Computed values

1. Mn₃O₄F₂ [P2₁/c, No. 14]: r2SCAN+U electronic density of states at the Fermi level N(E_F) 0.05 per eV per atom, γ_bare 1.08 mJ/(mol K²)